Within r2SCAN, Ag$_{2}$ZnSiS$_{4}$ (I$\bar{4}$2m) is found to have a magnetization M of 0.00 μB per atom. Be$_{16}$Si$_{16}$BiAs$_{31}$ (C2) was studied in r2SCANh, where its magnetization M equals 0.00 μB per atom. Within r2SCAN, Li$_{3}$Fe$_{2}$CrO$_{6}$ (C2/m) is found to have a magnetization M of 0.00 μB per atom. Ca$_{14}$HgZnO$_{16}$ (P4/mmm) was studied in HSE06, where its magnetization M equals 0.00 μB per atom.